When the (V_Ga–Sn_Ga) defect complex in wurtzite GaN (charge +1, spin 3/2, about Cs symmetry, nucleus: Ga with 4 N at 1.93 to 1.94 Å, 1.94 Å from the atom with the most spin, mean of 2 alike) is calculated with r2SCAN on HSE06 geometries (remark: the ground state is unsure; the isotropic part lacks core polarization; in a test radical the isotropic part was over 25% off the all-electron value), the gallium-69 contact hyperfine constant is -35.0 MHz and the ⁶⁹Ga anisotropic hyperfine parameter b (A∥ = a + 2b) is 1.20 MHz.